In in place of Si at the interface of TiSi(111) on Si(001), 1.12×10¹⁴ per cm² / HSE06 (remark: a nearly equal site gives another shift; an idealized interface; the same calculation in r2SCAN failed its lab check) / Schottky barrier height change for electrons relative to the clean interface 0.18 eV
interfacial Zn_Ga in NiAl(001)/GaAs(001), 1.56×10¹⁴ per cm² / HSE06 (remark: a nearly equal site gives another shift; a coarse k-mesh; a lone dopant may differ; an idealized interface; the same calculation in r2SCAN failed its lab check on Si and Ge) / Schottky barrier height change for electrons relative to the clean interface 0.05 eV
Pt_Ti substitutional impurity at the interface between TiN(111) and 4H-SiC(0001), 0.76×10¹⁴ per cm² / r2SCAN (remark: an idealized interface; this method failed its lab check on Si and Ge) / Schottky barrier height change for electrons relative to the clean interface -0.09 eV
carbon replacing germanium at the interface between TiGe2(010) and Ge(001), 1.24×10¹⁴ per cm² / r2SCAN (remark: another sort of site lies lower; the Fermi level reaches a band edge; an idealized interface; this method failed its lab check) / Schottky barrier height change for electrons relative to the clean interface -0.03 eV
Al in place of Si at the interface of C49-TiSi2(010) on Si(001), 0.84×10¹⁴ per cm² / r2SCAN (remark: a nearly equal site gives another shift; an idealized interface; this method failed its lab check) / Schottky barrier height change for electrons relative to the clean interface 0.10 eV
Pt2Si(001) contact to Si(001) with phosphorus substituted for silicon at the interface, 0.84×10¹⁴ per cm² / r2SCAN (remark: the Fermi level reaches a band edge; an idealized interface; this method failed its lab check) / Schottky barrier height change for electrons relative to the clean interface -0.23 eV
B_(Ge,Si) at the NiSi0.5Ge0.5(010)/Si0.5Ge0.5(001) interface, 1.62×10¹⁴ per cm² / r2SCAN (remark: the Fermi level reaches a band edge; an idealized interface; this method failed its lab check) / Schottky barrier height change for electrons relative to the clean interface 0.06 eV
boron replacing silicon at the interface of C54 TiSi2(010) on Si(001), 1.35×10¹⁴ per cm² / HSE06 (remark: another sort of site lies lower; an idealized interface; the same calculation in r2SCAN failed its lab check) / Schottky barrier height change for electrons relative to the clean interface 0.24 eV
indium replacing silicon at the interface of C54 TiSi2(311) on Si(111), 1.3×10¹⁴ per cm² / r2SCAN (remark: an idealized interface; this method failed its lab check) / Schottky barrier height change for electrons relative to the clean interface 0.06 eV
B_(Ge,Si) at the PtSi(110)/Si0.5Ge0.5(111) interface, 0.63×10¹⁴ per cm² / r2SCAN (remark: the Fermi level reaches a band edge; an idealized interface; this method failed its lab check) / Schottky barrier height change for electrons relative to the clean interface 0.00 eV
B in place of Si at the interface of Pt2Si(001) on Si(001), 0.84×10¹⁴ per cm² / r2SCAN (remark: the Fermi level reaches a band edge; an idealized interface; this method failed its lab check) / Schottky barrier height change for electrons relative to the clean interface 0.32 eV
gallium replacing silicon at the interface of C54 TiSi2(010) on Si(001), 0.67×10¹⁴ per cm² / r2SCAN (remark: an idealized interface; this method failed its lab check) / Schottky barrier height change for electrons relative to the clean interface 0.01 eV
boron-doped NiSi2/Si(111) interface of type B, with the dopant on Si sites, 0.49×10¹⁴ per cm² / r2SCAN (remark: the Fermi level reaches a band edge; an idealized interface; this method failed its lab check) / Schottky barrier height change for electrons relative to the clean interface 0.06 eV
Zr in place of Ni at the interface of NiGe(010) on Ge(001), 1.55×10¹⁴ per cm² / r2SCAN (remark: another sort of site lies lower; the Fermi level reaches a band edge; a lone dopant may differ; an idealized interface; this method failed its lab check) / Schottky barrier height change for electrons relative to the clean interface 0.01 eV
C54-TiSi2(311)//Si(111) interface, Ni on Ti site, 1.3×10¹⁴ per cm² / r2SCAN (remark: another sort of site lies lower; an idealized interface; this method failed its lab check) / Schottky barrier height change for electrons relative to the clean interface 0.03 eV
type-B NiSi2 contact on Si(111), NiSi2(111)∥Si(111), with Sb dopant atoms on interfacial Si sites, 1.95×10¹⁴ per cm² / HSE06 (remark: a nearly equal site gives another shift; a lone dopant may differ; an idealized interface; the same calculation in r2SCAN failed its lab check) / Schottky barrier height change for electrons relative to the clean interface -0.36 eV